We ran PBEsol's harmonic phonons on the yttrium scandium rhodium telluride YScRh₂Te₂ (I-42d) and found that its band-gap ZPR (fixed lattice) is -18 meV and its vibrational correction to Eg at room temperature and fixed lattice constants is -35 meV.